Formula  System  Theory  Remark  Result
a-HfO2 (6.7 OH/nm²)  inhibitor layer of HCOOH (bound by HCOOH + OH* → CHO2* + H2O), 1.19 nm² periodic slab model  rev-vdW-DF2//r2SCAN+rVV10  r2SCAN+rVV10 missed its lab check on layers' densities and losses; one patch of a glass that a learned potential made  differential reaction energy per molecule between coverages of 0 and 0.8 nm⁻² -0.49 eV; differential reaction energy per molecule between coverages of 0.8 and 1.7 nm⁻² -0.41 eV; differential reaction energy per molecule between coverages of 1.7 and 2.5 nm⁻² -0.56 eV; differential reaction energy per molecule between coverages of 2.5 and 3.3 nm⁻² -0.23 eV; differential reaction energy per molecule between coverages of 3.3 and 4.2 nm⁻² -0.62 eV; differential reaction energy per molecule between coverages of 4.2 and 5 nm⁻² -0.12 eV
clean TiN(100) surface  inhibitor layer of methanethiol (bound by MeSH → CH3S* + ½ H2), 1.78 nm² periodic slab model  rev-vdW-DF2//r2SCAN+rVV10  r2SCAN+rVV10 missed its lab check on layers' densities and losses; its electronic state is in doubt  differential reaction energy per molecule between coverages of 0 and 0.6 nm⁻² -1.16 eV; differential reaction energy per molecule between coverages of 0.6 and 1.1 nm⁻² -1.17 eV; differential reaction energy per molecule between coverages of 1.1 and 2.2 nm⁻² -1.09 eV; differential reaction energy per molecule between coverages of 2.2 and 2.8 nm⁻² -1.26 eV; differential reaction energy per molecule between coverages of 2.8 and 3.4 nm⁻² -1.19 eV; differential reaction energy per molecule between coverages of 3.4 and 3.9 nm⁻² -1.15 eV
clean Mo(110)  inhibitor layer of 1-hexyne (bound by BuCCH → C6H9* + ½ H2), 1.54 nm² periodic slab model  rev-vdW-DF2//r2SCAN+rVV10  r2SCAN+rVV10 missed its lab check on layers' densities and losses  differential reaction energy per molecule between coverages of 3.9 and 4.6 nm⁻² -2.74 eV; differential reaction energy per molecule between coverages of 4.6 and 5.2 nm⁻² -1.91 eV; differential reaction energy per molecule between coverages of 5.2 and 5.9 nm⁻² -1.98 eV; differential reaction energy per molecule between coverages of 5.9 and 6.5 nm⁻² -0.15 eV
amorphous SiO2 after drying, with exposed, strained Si and a free OH coverage of 1.4 per nm²  inhibitor layer of aniline (bound by aniline → C6H6N* + H*, opening a bond of the surface), 1.45 nm² periodic slab model  rev-vdW-DF2//r2SCAN+rVV10  r2SCAN+rVV10 missed its lab check on layers' densities and losses; one patch of a glass that a learned potential made; sensitive to the site; the slab has a lower form  differential reaction energy per molecule between coverages of 0 and 0.7 nm⁻² -2.34 eV
clean Cu(111)  ordered monolayer of the alcohol C12H26O (R-OH → RO* + ½ H2, R = dodecyl)  rev-vdW-DF2  not checked against measurements; a small difference, which magnifies errors  differential reaction energy per molecule from 3.64 to 4.55 molecules/nm² (negative = favorable) -1.1 eV; differential reaction energy per molecule from 4.55 to 5.21 molecules/nm² (negative = favorable) -0.4 eV
clean Ru(0001)  inhibitor layer of 1-octanethiol (bound by OctSH → C8H17S* + ½ H2), 1.57 nm² periodic slab model  rev-vdW-DF2//r2SCAN+rVV10  r2SCAN+rVV10 missed its lab check on layers' densities and losses  differential reaction energy per molecule between coverages of 0 and 0.6 nm⁻² -3.05 eV; differential reaction energy per molecule between coverages of 0.6 and 1.3 nm⁻² -3.06 eV; differential reaction energy per molecule between coverages of 1.3 and 1.9 nm⁻² -2.69 eV; differential reaction energy per molecule between coverages of 1.9 and 2.5 nm⁻² -1.98 eV; differential reaction energy per molecule between coverages of 2.5 and 3.2 nm⁻² -2.64 eV; differential reaction energy per molecule between coverages of 3.2 and 3.8 nm⁻² -2.60 eV
amorphous Al2O3 with 7.2 F per nm²  inhibitor layer of aniline (bound by aniline → aniline*), 1.11 nm² cell  HSE06-D3(BJ)//r2SCAN+rVV10  r2SCAN+rVV10 missed its lab check on layers' densities and losses; one more molecule would fit; one patch of a glass that a learned potential made; the slab has a lower form  differential reaction energy per molecule between coverages of 0 and 0.9 nm⁻² -2.12 eV; differential reaction energy per molecule between coverages of 0.9 and 1.8 nm⁻² -1.27 eV
a-TiO2 (4.1 OH/nm²)  inhibitor layer of pyridine (bound by pyridine + H* → C5H6N*), 1.46 nm² periodic slab model  ωB97M-V//r2SCAN+rVV10  r2SCAN+rVV10 missed its lab check on layers' densities and losses; one patch of a glass that a learned potential made  differential reaction energy per molecule between coverages of 0 and 0.7 nm⁻² -1.45 eV
a-Si3N4 with 4.3 NH2/nm² and 4.3 NH/nm²  inhibitor layer of octylphosphonic acid (bound by OctPO3H2 + NH2* → PC8H18O3* + NH3), 1.16 nm² periodic slab model  HSE06-D3(BJ)//r2SCAN+rVV10  r2SCAN+rVV10 missed its lab check on layers' densities and losses; one patch of a glass that a learned potential made; the slab has a lower form  differential reaction energy per molecule between coverages of 0 and 0.9 nm⁻² -2.02 eV; differential reaction energy per molecule between coverages of 0.9 and 1.7 nm⁻² -2.40 eV; differential reaction energy per molecule between coverages of 1.7 and 2.6 nm⁻² -1.72 eV; differential reaction energy per molecule between coverages of 2.6 and 3.4 nm⁻² -1.17 eV; differential reaction energy per molecule between coverages of 3.4 and 4.3 nm⁻² -1.58 eV
clean W(110)  ordered monolayer of the carboxylic acid C12H24O3 (R-COOH → RCOO* + ½ H2, R = 11-hydroxyundecyl)  rev-vdW-DF2  not checked against measurements; a small difference, which magnifies errors  differential reaction energy per molecule from 4.04 to 4.72 molecules/nm² (negative = favorable) -3.5 eV
(111)-oriented silicon passivated with one hydrogen atom on each topmost atom  ordered monolayer of the alkyne C10H18 (Si-H* + R-C≡CH → Si-CH=CHR*, R = octyl)  BEEF-vdW on rev-vdW-DF2 geometries  not checked against measurements; a small difference, which magnifies errors  differential reaction energy per molecule from 3.13 to 3.91 molecules/nm² (negative = favorable) -2.5 eV; differential reaction energy per molecule from 3.91 to 5.21 molecules/nm² (negative = favorable) 1.0 eV
clean Co(0001)  ordered monolayer of the carboxylic acid C7H6O2 (R-COOH → RCOO* + ½ H2, R = phenyl)  rev-vdW-DF2  not checked against measurements; a small difference, which magnifies errors  differential reaction energy per molecule from 3.17 to 3.81 molecules/nm² (negative = favorable) -1.8 eV; differential reaction energy per molecule from 3.81 to 4.76 molecules/nm² (negative = favorable) -1.8 eV
amorphous Si2N2O with 1.7 NH2, 3.4 OH and 3.4 NH per nm²  inhibitor layer of (dimethylamino)trimethylsilane (bound by SiMe3(NMe2) + H* → SiC3H9* + C2H7N), 1.18 nm² cell  ωB97M-V//r2SCAN+rVV10  r2SCAN+rVV10 missed its lab check on layers' densities and losses; one patch of a glass that a learned potential made; the slab has a lower form  differential reaction energy per molecule between coverages of 0 and 0.8 nm⁻² -1.03 eV; differential reaction energy per molecule between coverages of 0.8 and 1.7 nm⁻² -0.90 eV; differential reaction energy per molecule between coverages of 1.7 and 2.5 nm⁻² -0.56 eV; differential reaction energy per molecule between coverages of 2.5 and 3.4 nm⁻² -0.03 eV
clean Au(111)  ordered monolayer of the thiol C10H5F17S (R-SH → RS* + ½ H2, R = 1H,1H,2H,2H-perfluorodecyl)  rev-vdW-DF2  not checked against measurements; without the metal adatoms that real thiolates bind; without the herringbone reconstruction; a small difference, which magnifies errors  differential reaction energy per molecule from 2.29 to 2.75 molecules/nm² (negative = favorable) -1.1 eV; differential reaction energy per molecule from 2.75 to 3.43 molecules/nm² (negative = favorable) -1.1 eV
pristine (-111) facet of monoclinic-phase ZrO2  ordered monolayer of the phosphonic acid C6H7O3P (R-PO(OH)2 → RPO3H* + H*, R = phenyl, H* on a surface anion)  rev-vdW-DF2  not checked against measurements; a small difference, which magnifies errors; at one density or more, protons moved, so the layer isn't quite the equation's product  differential reaction energy per molecule from 2.25 to 4.51 molecules/nm² (negative = favorable) -2.0 eV